DFT results

## intermetallic Hf₃In₄(1 0 0) slab (P4/mbm), 15.2 Å slab
r2SCAN+SOC results
remark: doubtful: it includes the strain energy of another functional's geometry
surface energy: 1.4 J/m²